Q: What does r2SCAN+rVV10 give for the 6-cation-layer unsupported (001) slab of anatase TiO2 (space group I41/amd) (both in-plane lattice parameters strained by -2%, bare faces) (remark: not checked against measurements; the k-mesh can miss a band edge)?
A: The ionization energy averaged over both surfaces is 7.01 eV, the electron affinity referenced to the mean vacuum level of the two surfaces is 4.58 eV and the calculated band gap (counting any surface states) is 2.43 eV.

Q: What does HSE06 on r2SCAN+rVV10 geometries give for a missing O atom at the (010) 180° domain wall of ferroelectric orthorhombic HfO2 (space group Pca2₁) (defect of charge +1 at the 3-coordinated O site (0.25, 0.75, 0.25) in paraelectric parent coordinates, one per 53 Å² of wall, tetragonal pattern unreversed, polar layers unshifted) (remark: not checked against measurements; a lower form on the path isn't counted; uncorrected for its images' field, which can attract the wall)?
A: The trapping energy of the defect at the domain wall, positive if attractive is 0.073 eV.